Simulation summary

| Crystal | Space group | System | Theory | Remark | Result |
|---|---|---|---|---|---|
| IrPdPtAgO6 | R3 | - | DFT-PBEsol | - | transverse acoustic velocity v<sub>T</sub> in polycrystalline form 1.622 km s⁻¹; Debye temperature derived from elastic moduli 242.6 K |
| Sc<sub>2</sub>Sb | - | thin film exposing the (101) face, roughly 7 Å in thickness, outermost Sc sites occupied by Cu | WC | - | average DOS within approximately ±0.2 eV of the Fermi level 0.383 states/eV per atom |
| Ca<sub>5</sub>Pd<sub>2</sub> | No. 2 | substitutional Zr impurity at the Ca site (4-fold site), site fraction 1/20 | MACE-MPA-0 (machine-learned potential) | - | substitutional energy 0.83 eV |
| CaYAuAg | No. 216 | - | r2SCAN-L | - | average DOS within approximately ±0.2 eV of the Fermi level 0.701 states/eV per atom; ⟨v<sub>F</sub>⟩ 5.658 10⁵ m/s |
| CaPt<sub>3</sub>B | No. 6 | neutral native B interstitial, simulation box of 30 atoms | DFT (LDA) | - | average DOS within approximately ±0.4 eV of the Fermi level 0.261 states/eV per atom |
| SrPdAuAsBi | No. 129 | - | r2SCAN+SOC | - | average DOS within approximately ±0.4 eV of the Fermi level 0.418 states/eV per atom |
| Zn<sub>3</sub>In(001) | No. 63 | 8.4 Å thick film | DFT-PBEsol | - | mean NN distance 2.625 Å; distance between the top and bottom atomic planes of the slab 6.556 Å; shortest interatomic contact 2.522 Å |
| Co<sub>3</sub>Ni<sub>3</sub>Cu<sub>10</sub> | No. 65 | - | EAM (force field) | - | volume 11.5 Å³/atom |
| CoNi<sub>2</sub>Sn<sub>4</sub>(110) | No. 12 | 3.8 Å thick film | HSE03 | doubtful: it includes the strain energy of another functional's geometry | specific surface energy 0.82 J/m^2 |
| AgCoF<sub>4</sub>(010) | No. 65 | 14.5 Å thick film | DFT (r2SCAN) | not the ground state | max. atomic spin moment m<sub>s</sub> 3.124 μ_B |
| EuCa<sub>6</sub> | No. 148 | - | DFT-PBEsol | - | computed bandgap energy 0.00 eV |
| Mg<sub>4</sub>SnGeO<sub>8</sub> | No. 8 | - | DFT-PBEsol | - | enthalpy of formation -2.33 eV atom⁻¹ |